Calculated properties

Q: What does r2SCAN+rVV10 with HSE06 band edges give for a HfSeS/WS$_2$ heterobilayer (remark: this method failed a lab check: barrier for holes)?
A: The valence band offset (WS$_2$ relative to HfSeS) is 0.282 eV.

Task: estimate the r2SCAN+rVV10 result for SrTa$_2$O$_6$(001) (Pnma) on top of CdTe(110) (F-43m).
Answer: W$_{sep}$ 0.436 J m-2, shortest interatomic distance across the interface 2.31 Å and potential step due to the interface dipole -0.437 eV

Task: estimate the r2SCAN+rVV10 with HSE06 band edges result for a film of Au(111) (Fm-3m) on SrS(100) (Fm-3m), coincidence cell 2 (remark: this method failed a lab check: a barrier's change between two metals on one substrate).
Answer: n-type Schottky barrier height 1.65 eV and p-type Schottky barrier height 1.77 eV

Q: What does r2SCAN+rVV10 give for Na(110) (Im-3m) on top of BaAg$_2$(011) (Imma)?
A: The W$_{sep}$ is 0.617 J m-2, the shortest interatomic distance across the interface is 3.04 Å and the contact potential difference Φ(Na) − Φ(BaAg$_2$) is 0.674 eV.

Q: What does r2SCAN+rVV10 with HSE06 band edges give for a film of Cu(100) (Fm-3m) on SnF$_4$(001) (I4/mmm) (remark: this method failed a lab check: a barrier's change between two metals on one substrate)?
A: The n-type Schottky barrier height is -0.00753 eV and the p-type Schottky barrier height is 5.55 eV.

Task: estimate the r2SCAN+rVV10 with HSE06 band edges result for R-3m KLaO2(0001) on R-3m RbNdO2(0001), fit 3 (remark: 4f levels left out).
Answer: valence band offset (KLaO$_2$ relative to RbNdO$_2$) 0.345 eV and conduction band offset (KLaO$_2$ relative to RbNdO$_2$) 0.686 eV

Q: What does r2SCAN give for InZr$_2$SnTe$_2$ (P-4m2, tetragonal)?
A: The E$_{form}$ is -0.77 eV per atom.

Q: What does r2SCAN+rVV10 with HSE06 band edges give for BeO(11-20) (P6$_3$mc)/CuPN$_2$(101) (I-42d)?
A: The valence band offset (BeO relative to CuPN$_2$) is -2.02 eV and the conduction band offset (BeO relative to CuPN$_2$) is 4.29 eV.

Q: What does r2SCAN give for a (113)-oriented surface of Er$_2$Ta$_3$Ir$_{15}$ (P4/mmm, tetragonal)?
A: The work function Φ is 4.48 eV.

Q: What does r2SCAN+rVV10 give for Al$_2$Si$_3$C$_4$O (P2$_1$, monoclinic)?
A: The E$_{form}$ is -0.71 eV per atom.

Q: What does r2SCAN+rVV10 with HSE06 band edges give for P2/c GdTaO4(11-1) on P63mc ZnS(10-10) (remark: 4f levels left out)?
A: The valence band offset (GdTaO$_4$ relative to ZnS) is -2.02 eV and the conduction band offset (GdTaO$_4$ relative to ZnS) is 0.139 eV.

Task: estimate the r2SCAN+rVV10 result for NdSe(100) (Fm-3m) on top of GaSb(100) (F-43m), coincidence cell 2 (remark: this method failed a lab check: work of separation).
Answer: W$_{sep}$ 1.47 J m-2

Task: estimate the r2SCAN+rVV10 result for Au(111) (Fm-3m) on top of Cs$_2$TeCl$_6$(111) (Fm-3m) (remark: this method failed a lab check: work of separation).
Answer: W$_{sep}$ 0.370 J m-2

Q: What does r2SCAN+rVV10 give for Ti$_3$Al(10-10) (P6$_3$/mmc) on top of BaSb$_2$O$_6$(11-20) (P-31m) (remark: this method failed a lab check: work of separation)?
A: The W$_{sep}$ is 4.51 J m-2.

Q: What does r2SCAN with HSE06 band edges give for a Hf contact to Cd$_2$SeTe(001) (remark: this method failed a lab check: a barrier's change between two contacts on one III–V crystal; this method failed a lab check: a barrier's change between two nitrides or other such compounds on Si or Ge)?
A: The n-type Schottky barrier height is -0.0540 eV and the p-type Schottky barrier height is 1.15 eV.

Q: What does r2SCAN give for CoNi2Be3 (P4/mmm)?
A: The G is 136 GPa and the elastic modulus is 334 GPa.

Task: estimate the r2SCAN+rVV10 result for In(001) (I4/mmm) on top of HfO$_2$(11-1) (P2$_1$/c).
Answer: shortest interatomic distance across the interface 2.18 Å and potential step due to the interface dipole 0.0134 eV

Q: What does r2SCAN+rVV10 give for Y$_3$Ga$_2$Te$_2$ (P-6m2, hexagonal)?
A: The ρ is 6.11 g/cm³, the decomposition energy (negative if stable) is 48 meV per atom, the E$_{coh}$ is 4.70 eV per atom and the DOS at the Fermi level is 0.42 per eV per atom.

Task: estimate the r2SCAN+rVV10 result for Co(0001) (P6$_3$/mmc) on top of MgCl$_2$(0001) (P-3m1).
Answer: shortest interatomic distance across the interface 3.20 Å and potential step due to the interface dipole 0.880 eV

Task: estimate the r2SCAN+rVV10 with HSE06 band edges result for Fm-3m SrF2(111) on P42/mmc PtS(101), fit 2.
Answer: valence band offset (SrF$_2$ relative to PtS) -4.42 eV and conduction band offset (SrF$_2$ relative to PtS) 3.08 eV

Q: What does r2SCAN+rVV10 give for TaO$_2$(100) (P4$_2$/mnm) on top of CaO(100) (Fm-3m)?
A: The shortest interatomic distance across the interface is 2.46 Å and the potential step due to the interface dipole is 0.343 eV.

Task: estimate the r2SCAN+rVV10 with HSE06 band edges result for P42/mnm ZnF2(110) on Fd-3m Si(110).
Answer: valence band offset (ZnF$_2$ relative to Si) -4.40 eV and conduction band offset (ZnF$_2$ relative to Si) 0.641 eV

Task: estimate the r2SCAN+rVV10 with HSE06 band edges result for GeSe(100) (Pnma)/GeAsSe(001) (Pnna).
Answer: valence band offset (GeSe relative to GeAsSe) 1.10 eV and conduction band offset (GeSe relative to GeAsSe) 0.156 eV

Task: estimate the r2SCAN+rVV10 result for Au(110) (Fm-3m) on top of Pt$_2$Ge$_3$(100) (Pnma), coincidence cell 2.
Answer: shortest interatomic distance across the interface 2.49 Å and contact potential difference Φ(Au) − Φ(Pt$_2$Ge$_3$) 0.338 eV

Q: What does r2SCAN+rVV10 give for BeF$_2$(01-11) (P3$_1$21) on top of SnO$_2$(100) (P4$_2$/mnm), coincidence cell 2?
A: The W$_{sep}$ is 1.34 J m-2, the shortest interatomic distance across the interface is 1.60 Å and the potential step due to the interface dipole is 2.56 eV.

Q: What does HSE06+SOC give for In$_{0.375}$Ga$_{0.625}$As$_{0.875}$Sb$_{0.125}$/In$_{0.125}$Al$_{0.625}$Ga$_{0.25}$As$_{0.5}$Sb$_{0.5}$ on a (001) InP substrate?
A: The conduction band offset (In$_{0.125}$Al$_{0.625}$Ga$_{0.25}$As$_{0.5}$Sb$_{0.5}$ relative to In$_{0.375}$Ga$_{0.625}$As$_{0.875}$Sb$_{0.125}$) is 0.975 eV, the valence band offset (In$_{0.375}$Ga$_{0.625}$As$_{0.875}$Sb$_{0.125}$ relative to In$_{0.125}$Al$_{0.625}$Ga$_{0.25}$As$_{0.5}$Sb$_{0.5}$) is 0.0472 eV, the calculated E$_g$(In$_{0.375}$Ga$_{0.625}$As$_{0.875}$Sb$_{0.125}$) is 0.502 eV and the calculated E$_g$(In$_{0.125}$Al$_{0.625}$Ga$_{0.25}$As$_{0.5}$Sb$_{0.5}$) is 1.52 eV.

Q: What does r2SCAN give for Ta$_2$Si (ditantalum silicide) (P-62m, hexagonal)?
A: The in-plane strain for the best match to the ZnO(0001) substrate without symmetry breaking is 8.1 %, the minimal coincident interface area (MCIA) with ZnO(0001) at 2% tolerance is 163 Å², the epitaxial strain on ZnO(0001) (best simple symmetry-preserving lattice match) is 8.1 % and the strain ε at the optimal simple lattice match with ZnO(0001) is 8.1 %.

Q: What does r2SCAN with HSE06's edges give for orthorhombic perovskite lanthanum gallate (partner: Al(001), face: (0 0 1))?
A: The Schottky barrier for electron injection from aluminum (001) calculated using r2SCAN with HSE06 band-edge positions is 1.97 eV and the hole Schottky barrier at the interface with aluminum (001) from r2SCAN using HSE06 band edges is 3.45 eV.

Q: What does r2SCAN+rVV10 with HSE06 band edges give for HfO$_2$(10-1) (P2$_1$/c)/Sr$_3$SiO$_5$(100) (P4/ncc), coincidence cell 2?
A: The valence band offset (HfO$_2$ relative to Sr$_3$SiO$_5$) is -1.10 eV and the conduction band offset (HfO$_2$ relative to Sr$_3$SiO$_5$) is -1.05 eV.

Q: What does r2SCAN+rVV10 give for TiIr$_3$(110) (Pm-3m) on top of CaZrO$_3$(010) (Pnma), coincidence cell 2?
A: The shortest interatomic distance across the interface is 1.91 Å and the potential step due to the interface dipole is 0.898 eV.

Q: What does r2SCAN+rVV10 give for P-43m Cu3NbSe4(110) on Pbam PbZrO3(100)?
A: The W$_{sep}$ is 0.779 J m-2, the shortest interatomic distance across the interface is 2.02 Å and the potential step due to the interface dipole is 1.25 eV.

Q: What does r2SCAN+rVV10 with HSE06 band edges give for TiO$_2$(110) (P4$_2$/mnm)/BaZnOS(110) (Cmcm)?
A: The valence band offset (TiO$_2$ relative to BaZnOS) is -1.35 eV and the conduction band offset (TiO$_2$ relative to BaZnOS) is -1.35 eV.